Within r2SCAN+rVV10, H2 adsorbed on a full inhibitor layer of butanoic acid (bound by nPrCOOH + OH* → C4H7O2* + H2O; 3.4 per nm²) on amorphous SiO2 with 4.1 OH per nm² (1.45 nm² cell) (remark: one patch of a glass that a learned potential made; the slab has a lower form) is found to have a change in the cell's dipole moment on adsorption (positive if its positive end points outward) of -0.02 e Å, a zero-point correction to the adsorption energy, ΔE_ZPE of 0.05 eV and a ΔS_ads (harmonic, 250 °C, 1 bar) of -72 J/(mol K).